First-principles data

formula	case	theory	length of the newly formed Cl-Zr bond in the product [Å]
(100) surface of β-ZrF4 with one ZrF4 unit added	ligand transfer F* + TiCl4 → Cl* + TiFCl3, which hands Cl to the added Zr atom (originally bonded to 6 F; already with 1 Cl in place of as many F), 1.54 nm² slab cell	r2SCAN+rVV10	2.33